Simulation summary

PET-MAD-S 1.6+D3(BJ) (machine-learned potential) predicts that CdSc2S4 [R-3m] has a compression modulus of 49 GPa.
r2SCAN gives antiperovskite Y3TlC a compression modulus of 83 GPa.